First-principles data

According to PBEsol, α-CuAlBr4 has an E_f of -0.97 eV atom⁻¹.